DFT results

According to r2SCAN, NiSbP (space group P2_13, #198) has a permittivity at 633 nm (ε1) of 12 and a permittivity at 633 nm (ε2) of 42.

According to r2SCAN, MoPaBaO6 (space group P-31c, #163) has a volume of 16.9 Å³ per atom.